Calculations on a free-standing (100) film of 6 cation layers cut from polar orthorhombic (Pca21) ZrO2 (polar axis c, 1×2 cell, bare, doped with 1 Ti for Zr per 51 Å² cell, dopants in the outermost cation layer) with r2SCAN+rVV10 (remark: this method missed its lab check; includes the doped film's leaving its phase with the dopants in the middle) yield an E_segr relative to Ti in the middle of the slab (negative means segregation is preferred) of -0.389 eV per Ti.
With r2SCAN on r2SCAN+rVV10 geometries, we obtain for a vacuum-separated HfO2 (-111) slab containing 6 cation layers and constructed from the monoclinic structure (space group P21/c) (bare, doped with 1 Ti for Hf per 44 Å² cell, dopants in the outermost cation layer) (remark: the same calculation in r2SCAN+rVV10 missed its lab check) an E_segr relative to Ti in the middle of the slab (negative means segregation is preferred) of -0.258 eV per Ti.
Calculations on a vacuum-separated Hf0.5Zr0.5O2 (-111) slab containing 6 cation layers and constructed from the monoclinic structure (space group P21/c) (Hf and Zr in alternate planes, bare, doped with 1 Ti for Hf per 44 Å² cell, dopants in the outermost cation layer) with PBEsol on r2SCAN+rVV10 geometries (remark: the same calculation in r2SCAN+rVV10 missed its lab check) yield an E_segr relative to Ti in the middle of the slab (negative means segregation is preferred) of -0.245 eV per Ti.